Computed values

crystal  system  method  remark  result
an O vacancy with added H near the interface of SiO2 on the polar faces of GaN  5.8 Å into the amorphous SiO2 from interface 1, the Ga face, (0001), of GaN against SiO2  HISS  one site in one model; the same calculation in HSE06 missed its lab check  transition level above valence band of GaN (+1/-1) 3.39 eV
oxygen vacancy near the Al$_{2}$SiO$_{5}$/GaN(0001) interface  1.1 Å into the amorphous Al2SiO5 from interface 2, the N face, (000-1), of GaN against Al2SiO5, at a site bonded to 2 Al + 1 Si  TASK  one site in one model; a metastable level in HSE06; a lower structure may be missing; the same calculation in HSE06 missed its lab check  transition level above valence band of GaN (+2/+1) 2.81 eV
SH-treated Si dangling bond (N3 back-bonded) near the Si$_{3}$N$_{4}$/GaN interface on the polar faces  5.1 Å into the amorphous Si3N4 from interface 2, the N face, (000-1), of GaN against Si3N4  HSE06  one site in one model; a metastable level; a lower structure may be missing; the passivant also bonds to other atoms; its rebonding leaves an atom further out short of a bond; the defect moves or rebonds away from this site; the carrier is trapped on other atoms nearby; its depth differs with its charge; this method missed its lab check  transition level above valence band of GaN (+2/+1) 2.63 eV